r2SCAN meta-GGA run on amorphous InGaZnO4 (a-InGaZnO4), O atom (bonded to 1 In, 1 Ga and 2 Zn; 2.82 Å from the defect) at an O vacancy holding one H (charge +1; as H on metal; the missing O was bonded to 2 In, 1 Ga and 1 Zn; nearest metals Ga at 1.7 Å, In at 2.4 Å, Zn at 2.6 Å, In at 2.8 Å and Zn at 3.2 Å) (remark: such values missed their lab check; a learned potential made the glass; the sign means little, as η is near 1) finished: quadrupole coupling C_Q of ¹⁷O = 2.87 MHz, field-gradient asymmetry η = 0.94